* wurtzite GaN [P63mc], Li on Ga's site next to interstitial F, charge -1: DFT (r2SCAN) Bader charge of Ga (mean over 4 atoms 3.3 Å from the defect's centre) 1.61 e, Bader charge of N (one atom 3.4 Å from the defect's centre) -1.63 e, Bader charge of Ga (mean over 2 atoms 3.4 Å from the defect's centre) 1.60 e, Bader charge of N (one atom 3.5 Å from the defect's centre) -1.61 e